First-principles data

According to DFT (PBE), tetragonal Sr-Al compound SrAl4 [#139] has a formation energy from the elements of -0.23 eV/atom.
At the DFT (PBEsol) level, tetragonal WGeSi [#107] shows a formation energy from the elements of -0.22 eV/atom.